Simulation summary

According to HSE06, an aluminum-on-silicon substitution complexed with a sulfur-on-oxygen substitution in low quartz (SiO₂) (charge 0, spin 1/2, about C1 symmetry, nucleus: O with 1 Si at 1.59 Å and 1 Al at 1.71 Å, 2.85 Å from the atom with the most spin) has a smallest-magnitude principal value of the ¹⁷O hyperfine tensor of -5.59 MHz, a principal component of A(¹⁷O) with the second-largest magnitude of -5.64 MHz, a largest-magnitude principal value of the ¹⁷O hyperfine tensor of -27.9 MHz and an A_iso^core(¹⁷O) of 5.84 MHz. At the HSE06 level, Ta on Zr's site next to interstitial H in monoclinic ZrO2 (P21/c) (charge -1, spin 1/2, about C1 symmetry, nucleus: O with 3 Zr at 2.09 to 2.25 Å, 1 H at 2.17 Å and 1 Ta at 2.17 Å, 2.17 Å from the atom with the most spin) shows a smallest-magnitude principal value of the ¹⁷O hyperfine tensor of -2.92 MHz, a principal component of A(¹⁷O) with the second-largest magnitude of 5.42 MHz, a largest-magnitude principal value of the ¹⁷O hyperfine tensor of 7.17 MHz and an A_iso^core(¹⁷O) of 0.97 MHz. According to HSE06, an aluminum vacancy defect complexed with hydrogen at an interstitial site in theta-Al₂O₃ (charge +1, spin 3/2, on the Al site with 4 O at a mean 1.77 Å, about Cs symmetry, nucleus: O with 2 Al at 1.91 Å, with the most spin) has a smallest-magnitude principal value of the ¹⁷O hyperfine tensor of 28.6 MHz, a principal component of A(¹⁷O) with the second-largest magnitude of 29.2 MHz, a largest-magnitude principal value of the ¹⁷O hyperfine tensor of -104 MHz and an A_iso^core(¹⁷O) of 37.6 MHz. At the HSE06 level, In on Ga's site next to interstitial O in β-Ga2O3 (C2/m) (charge -1, spin 1/2, on the Ga site with 6 O at a mean 2.00 Å, about C1 symmetry, nucleus: O with 2 Ga at 2.02 to 2.10 Å, 2 O at 2.15 to 2.16 Å and 1 In at 2.29 Å, part of the defect and with the most spin) (remark: this charge is never the stable one) shows a smallest-magnitude principal value of the ¹⁷O hyperfine tensor of 73.2 MHz, a principal component of A(¹⁷O) with the second-largest magnitude of 74.0 MHz, a largest-magnitude principal value of the ¹⁷O hyperfine tensor of -262 MHz and an A_iso^core(¹⁷O) of 97.9 MHz.